Simulation summary

r2SCAN meta-GGA gives the (21-30) face of γ-MnS (MnS-terminated, with MnS beneath) a magnetization integrated within the sphere around each topmost Mn atom of 4.02 μ_B.

r²SCAN+rVV10 predicts that the (0 1 0) face of beta-ReCl$_4$ (Cl-terminated, with Cl beneath) has a magnetization integrated within the sphere around each topmost Re atom of 1.26 μ_B.

r2SCAN meta-GGA predicts that the (101) surface of V3Cr2Ga (space group P4/mmm) (ending in 0.5 Cr (out of VCr) over VCr0.5 (out of VCr) and VGa) has a magnetization integrated within the sphere around each topmost Cr atom of 3.08 μ_B and a magnetization integrated within the sphere around each topmost V atom of 2.09 μ_B.

r2SCAN meta-GGA gives the (10-11) face of barium ruthenium oxide BaRu$_2$O$_6$ (space group P-31m) (terminated by 2 O, with Ru beneath) a magnetization integrated within the sphere around each topmost Ru atom of 0.33 μ_B.

r2SCAN meta-GGA gives the (1 0 1) face of CmSi$_2$ (space group I4$_1$/amd) (Cm-terminated, with Si beneath) a m$_{Cm}$ (topmost Cm atoms, within atomic spheres) of 6.85 μ_B.

r2SCAN meta-GGA gives the (10-10) face of low-temperature phase MnBi (Bi-terminated, with 2 Mn beneath) a magnetization integrated within the sphere around each topmost Mn atom of 4.20 μ_B.

r2SCAN meta-GGA gives the (100) surface of RhH (space group Fm-3m) (ending in RhH over RhH) a magnetization integrated within the sphere around each topmost Rh atom of 0.33 μ_B.

r2SCAN meta-GGA gives the (1 1 1) face of fcc Pd (Pd-terminated, with Pd beneath) a magnetization integrated within the sphere around each topmost Pd atom of 0.39 μ_B.